crystal & symmetry & system & method & remark & result \\
\hline
AlCl3 adsorbed on the hydroxylated monoclinic ZrO2 (-111) surface (4.5 bridging OH/nm²) & - & coverage 0.75 per nm², intact & ωB97M-V//r2SCAN+rVV10 & not checked against measurements; a bond of the surface opens & adsorption energy (against half a free Al2Cl6 molecule) -3.12 eV \\
GaN (P63mc) with Te on 1.39% of the N sites (6.1×10²⁰ cm⁻³) & - & periodic array of neutral dopants, at the undoped r2SCAN lattice, no spin-orbit coupling & DFT (r2SCAN) & not checked against measurements & dopant scattering potential for electrons (rms matrix element times cell volume, between states 0.40 Å⁻¹ apart and 0.65 eV from the band edge) 100 eV Å³ \\
the gas-phase dissociative electron attachment e⁻ + SiMeI3 → SiI3⁻ + CH3 & - & - & B2GP-PLYP-D3(BJ)//ωB97X-D3(BJ) & not checked against measurements & thermochemical threshold energy at 0 K 0.37 eV \\
h-BN & P63/mmc & Mg on B's site, at the measured lattice, charge -1, atom: N with 3 B at 1.47 Å and 1 Mg at 2.23 Å, 2.2 Å from the defect & HSE06 ΔSCF on r2SCAN geometries & such values missed their lab check & core-level N 1s binding-energy shift (relative to the perfect crystal) 0.35 eV \\
amorphous SiO2 with a methylated surface, used as a model of SiOCH, having 2.8 Si-CH3 and 1.4 OH per square nanometer & - & reaction C-H* + RuO4 → C-(RuO4·H)* at a full inhibitor layer of butyltrihydroxysilane (bound by Si(nBu)(OH)3 → SiC4H11O3* + H*; 2.8 per nm²), less one molecule per cell,, 1.45 nm² cell & r2SCAN+rVV10 & one patch of a glass that a learned potential made; the slab may have a lower form & reacting H-O distance at the transition state 1.13 Å; reacting O-C distance at the transition state 2.36 Å; reacting C-H distance at the transition state 1.47 Å \\
gas-phase ligand-exchange reaction WCl6 + AlH3 → WHCl5 + AlH2Cl & - & - & transition-state theory with Eckart tunneling on r2SCAN-D4//ωB97X-D3(BJ) & not checked against measurements; part of the path wasn't followed, so the barrier may be higher & log10 of the rate constant in cm³ molecule⁻¹ s⁻¹ (100 °C, high-pressure limit) -15.0; log10 of the rate constant in cm³ molecule⁻¹ s⁻¹ (200 °C, high-pressure limit) -14.5; log10 of the rate constant in cm³ molecule⁻¹ s⁻¹ (300 °C, high-pressure limit) -14.0; log10 of the rate constant in cm³ molecule⁻¹ s⁻¹ (400 °C, high-pressure limit) -13.7 \\
diamond cubic Si & Fd-3m & Sn on Si's site next to interstitial C, charge -1, spin 1/2, about Cs symmetry, nucleus: Si with 1 C at 1.76 Å and 2 Si at 2.29 Å, with the most spin & hybrid DFT (HSE06) & probably depends on the cell's size; the isotropic part lacks core polarization & principal ²⁹Si hyperfine value (smallest in size) -109 MHz; principal ²⁹Si hyperfine value (middle in size) -110 MHz; principal ²⁹Si hyperfine value (largest in size) -217 MHz \\
4H-SiC & #186 & complex of a native C interstitial and a Mg-on-Si substitution, 4H polytype, charge 0, C1 symmetry, local vibrational mode: the highest of 2, mainly a stretch of C-C & DFT (r2SCAN) & the structure may be metastable in r2SCAN & harmonic wavenumber 1959 cm-1; harmonic wavenumber (¹³C in place of ¹²C at the defect's C) 1925 cm-1; harmonic wavenumber (¹³C in place of ¹²C at a C 1.24 Å from the defect's C) 1917 cm-1 \\
gas-phase dissociation AsH2(iPr) → AsH2 + iPr & - & - & CCSD(T)//ωB97X-D3(BJ) & not checked against measurements & bond dissociation energy at 0 K 2.46 eV \\
gas-phase oxidative addition Ir(MeCp) + SiH2Cl2 → Ir(SiH2Cl)(MeCp)Cl & - & - & ωB97X-D3(BJ) & - & Si-Cl distance (broken bond, in the product) 3.15 Å; Si-Cl Mayer bond order (broken bond, in the product) 0.05; Ir-Si distance (new bond in the product) 2.34 Å; Ir-Si Mayer bond order (new bond in the product) 0.98; Ir-Cl distance (new bond in the product) 2.26 Å; Ir-Cl Mayer bond order (new bond in the product) 0.91 \\
an O vacancy in amorphous Ga2O3 & - & mean over 3 sites with 4 Ga around the O site & hybrid DFT (HSE06) & a learned potential made the glass; not checked against measurements; the RPA puts such levels lower in energy & transition level below conduction band (+2/0) 0.36 eV; transition level below conduction band (+2/0, after any downhill hop at each charge) 0.38 eV; transition level below conduction band (+2/0, with both charges kept at one site) 0.48 eV \\
gas-phase dissociation SiH(NMe2)3 → SiH(NMe2)2 + NMe2 & - & - & PBE0-D3(BJ)//ωB97X-D3(BJ) & not checked against measurements & bond dissociation energy at 0 K 3.90 eV \\
two-atom system of uncharged C and Bi in free space & - & lowest electronic state found, relative to the separate atoms & scalar-relativistic LDA & not checked against measurements; lacks spin-orbit coupling, which matters here & interaction energy (0.8 Å apart) 166.3 eV; interaction energy (0.9 Å apart) 103.3 eV; interaction energy (1 Å apart) 64.55 eV; interaction energy (1.1 Å apart) 39.75 eV; interaction energy (1.2 Å apart) 23.46 eV; interaction energy (1.3 Å apart) 12.68 eV \\
AlN(10-10), with one NH2 on each top Al and one H on each top N & - & Br atom (in AlBr2; bonded to Al; accepting 3 H bonds from N; one of 2 alike) of the adsorbed product of the step N-H* + AlBr3 → N-AlBr2* + HBr, coverage 1.08 per nm² & HSE06 ΔSCF on r2SCAN+rVV10 geometries & not checked against measurements; the product may have lower forms & core-level Br 3d5/2 binding-energy shift (relative to Br bonded to Al in gaseous AlBr3) -3.21 eV \\
InGaZnO4 (indium gallium zinc oxide) & #10 & Ag-on-Ga substitution, Ga and Zn ordered in rows, charge +1, spin 1/2, about Cs symmetry, nucleus: O with 1 Ga at 1.86 Å, 1 Ag at 2.00 Å and 1 Zn at 2.02 Å, 3.48 Å from the atom with the most spin, mean of 2 alike & r2SCAN on HSE06 geometries & the sign means little, as η is near 1 & quadrupole coupling eQVzz/h of ¹⁷O 6.53 MHz \\
a 4-atom Ta cluster on Mo(110) & - & lowest flat-lying form & r2SCAN+rVV10 & - & shortest Ta-Ta distance within the cluster 2.74 Å; shortest distance to a surface Mo atom 2.53 Å; net Bader charge on the cluster 0.61 e; net Hirshfeld spin moment on the cluster 0.0 μB; adhesion energy against the free cluster frozen in this shape (positive if bound) 18.91 eV \\
Ta4N3 (tantalum nitride) & #139 & W-on-Ta substitution, an ordered alloy, the lowest of the inequivalent sites & DFT (r2SCAN) & - & Bader charge of W 0.88 e; magnetic moment of W 0.0 μB; relaxation volume -1.7 Å³; shortest W-N distance 2.13 Å \\
gaseous MnCp(CO)2(PF3) & - & - & PBE0-D3(BJ) & - & shortest Mn-C distance (centre to ligand) 1.772 Å; longest Mn-C distance (centre to ligand) 2.128 Å; Mn-P distance (centre to ligand) 2.074 Å; intrinsic atomic orbital charge on the central Mn 0.41 e; Bader charge on the central Mn 0.81 e \\
Si dangling bond with two Si and one O back bonds near the interface of Si(001) with a HfO2/SiO2 stack & - & 0.5 Å into the Si from interface 4, the lower (001) face of Si against SiO2, total charge 0, reaction: Si• + H2 → Si-H + H & r2SCAN+rVV10 & one path at one site in one model; the released atom ends up bonded, not free; the same calculation in HSE06 missed its lab check & forward barrier 1.02 eV \\
the reaction SiH3OC(CH3)(CHC(CH3)(O))* → SiH2OC(CH3)(CHC(CH3)(O))* + H* on NiSi(111) & - & - & non-spin-polarized r2SCAN+rVV10//rev-vdW-DF2 in VASP & the same calculation in rev-vdW-DF2 missed its lab check; these minima needn't be the lowest & forward barrier from the local minimum just before the transition state 0.165 eV; reverse barrier from the local minimum just after the transition state 0.015 eV \\
asymmetric 46.4° grain boundary (12 -11 5)/(16 -3 -5) (Σ29) in fcc Cu & - & - & DFT (r2SCAN) & - & excess volume per area 0.18 Å; shortest Cu-Cu distance 2.28 Å \\
aqueous species Mn(C6H4N3)(H2O)5⁺ & - & octahedral, sextet, ligand bound by 1 ring N; ligand, in any protonation state: benzotriazole & B3LYP-D4/C-PCM with no outer waters & a structure keeps a stray imaginary mode & bond length from Mn to the ligand's ring N 2.191 Å; shortest bond length from Mn to water 2.197 Å; longest bond length from Mn to water 2.256 Å \\
amorphous In-Ga-Zn oxide (In:Ga:Zn = 1:3:6) & - & Zn atom (neighbours O at 1.89 and 1.90 Å; nearest metal Zn at 2.63 Å; 1.75 Å from the defect) with the most spin in its sphere at an O vacancy holding one H (charge 0; as H on metal; the missing O was bonded to 1 Ga and 3 Zn; nearest metals Zn at 1.6 Å, Zn at 1.7 Å, Zn at 1.8 Å, Zn at 3.5 Å and Zn at 3.5 Å) & LAK on r2SCAN geometries & a learned potential made the glass; this form is never the stable one in HSE06 & net s spin on the atom (in its PAW sphere) 0.104 electrons; net p spin on the atom (in its PAW sphere) 0.076 electrons; net d spin on the atom (in its PAW sphere) 0.001 electrons \\
a 3-atom Ta cluster on bare tetragonal W2N(001), of the β-Mo2N type & - & lowest form found, unreacted with the surface & r2SCAN+rVV10 & this method missed its lab check; rests on an intact structure that is metastable against reacting with the surface; the slab's magnetism may be an artefact; the surface is metastable, as it has a lower form & binding energy per atom against isolated adatoms (positive if bound) 0.56 eV; energy to detach one atom as an isolated adatom 1.13 eV; energy per atom relative to the bulk metal 1.02 eV; binding energy per atom against free atoms (positive if bound) 7.28 eV \\